First-principles data

rutile GeO2 (P42/mnm) doped with Ta on 6.25% of the Ge sites (2.2×10²¹ cm⁻³), neutral dopants in a periodic supercell, undoped r2SCAN lattice parameters, without SOC by LAK on r2SCAN geometries (remark: not checked against measurements; one dopant per cell can't show mixed charge states) → host-band free-carrier density normalised to the dopant density 0.00
2H-MoTe2 (P63/mmc) with Ti on 4.17% of the Mo sites (5.4×10²⁰ cm⁻³), bulk layered crystal, periodic array of neutral dopants, at the undoped r2SCAN+rVV10 lattice, site symmetry mm2, no spin-orbit coupling by TASK on r2SCAN+rVV10 geometries (remark: not checked against measurements; another form is close in energy, and other methods may prefer it; one dopant per cell can't show mixed charge states) → host-band free-carrier density normalised to the dopant density 0.00
bulk SiGe (F-43m) in which 1.56% of the silicon sites are occupied by lead (impurity density 3.7×10²⁰ cm⁻³), ordered alloy, periodically repeated neutral dopants, lattice constants fixed at the undoped r2SCAN values, no SOC by LAK on r2SCAN geometries (remark: not checked against measurements) → host-band free-carrier density normalised to the dopant density 0.00
InGaZnO4 (R3m) containing 1.4×10²¹ cm⁻³ of Pb_Zn defects (11.1% of Zn sites), host crystal with unmixed Ga and Zn layers at its undoped r2SCAN lattice constants, regularly spaced neutral dopants, without spin-orbit effects by r2SCAN meta-GGA (remark: not checked against measurements; one dopant per cell can't show mixed charge states) → host-band free-carrier density normalised to the dopant density 0.00
2H-MoTe2 (P63/mmc) with Se on 6.25% of the Te sites (1.6×10²¹ cm⁻³), bulk layered crystal, periodic array of neutral dopants, at the undoped r2SCAN+rVV10 lattice, no spin-orbit coupling by HSE06 on r2SCAN+rVV10 geometries (remark: not checked against measurements) → host-band free-carrier density normalised to the dopant density 0.00, calculated undoped band-gap energy Eg0 1.181 eV, calculated gap between occupied and unoccupied bands of the doped supercell at the sampled k-points 1.176 eV
In2O3 (cubic, Ia-3) with a substitutional Tl content of 4.8×10²⁰/cm³ (1.56% of In lattice sites), uncharged dopants in a regular array, each next to 6 oxygen atoms, r2SCAN lattice as before doping, point symmetry 2 at the dopant, SOC ignored by TASK on r2SCAN geometries (remark: not checked against measurements; another form is close in energy, and other methods may prefer it) → host-band free-carrier density normalised to the dopant density 0.00
zinc-blende SiC (3C, F-43m) with 6.25% Mg substitution on the C sublattice (3.0×10²¹ dopants/cm³), periodically repeated neutral impurity with 3m point symmetry, at the pure host's r2SCAN lattice constants, SOC not included by TASK on r2SCAN geometries (remark: not checked against measurements; another form is close in energy, and other methods may prefer it; one dopant per cell can't show mixed charge states) → host-band free-carrier density normalised to the dopant density 0.00
2H-MoS2 (P63/mmc) substitutionally doped with ruthenium to 7.7×10²⁰ cm⁻³ (4.17% of the molybdenum sites), bulk layered, fixed cell of the undoped crystal (r2SCAN+rVV10), periodic neutral dopants, C2v site, SOC excluded by LAK on r2SCAN+rVV10 geometries (remark: not checked against measurements; another form is close in energy, and other methods may prefer it; one dopant per cell can't show mixed charge states) → host-band free-carrier density normalised to the dopant density 0.00
bulk SiGe (F-43m) in which 1.56% of the germanium sites are occupied by lead (impurity density 3.7×10²⁰ cm⁻³), ordered alloy, periodically repeated neutral dopants, lattice constants fixed at the undoped r2SCAN values, no SOC by HSE06 on r2SCAN geometries (remark: not checked against measurements) → host-band free-carrier density normalised to the dopant density 0.00, calculated undoped band-gap energy Eg0 1.092 eV, calculated gap between occupied and unoccupied bands of the doped supercell at the sampled k-points 1.064 eV
R3m InGaZnO4 with B substituted for 6.25% of the In atoms (7.7×10²⁰ cm⁻³), Ga and Zn in separate layers, periodic neutral dopants, undoped r2SCAN lattice, site symmetry 3m, no SOC by LAK on r2SCAN geometries (remark: not checked against measurements; another form is close in energy, and other methods may prefer it) → host-band free-carrier density normalised to the dopant density 0.00
4H-SiC:Mn (P63mc, [Mn] = 3.0×10²¹ cm⁻³, 6.25% of C sites), neutral charge state, periodic dopant images, hexagonal site coordinated by 4 Si, cell held at the pristine r2SCAN lattice, point symmetry m (Cs), SOC neglected by LAK on r2SCAN geometries (remark: not checked against measurements; another form is close in energy, and other methods may prefer it; one dopant per cell can't show mixed charge states) → host-band free-carrier density normalised to the dopant density 0.00
Cd-substituted 3C-SiC (F-43m, 1.56% of the Si sublattice, dopant concentration 7.6×10²⁰ cm⁻³), neutral dopants in a periodic supercell, undoped r2SCAN lattice parameters, without SOC by TASK on r2SCAN geometries (remark: not checked against measurements; one dopant per cell can't show mixed charge states) → host-band free-carrier density normalised to the dopant density 0.00